Calculated properties

| Formula | Symmetry | Theory | Static relative permittivity |
|---|---|---|---|
| Y2ZrO5 | Cmcm | r2SCAN | 12.2 |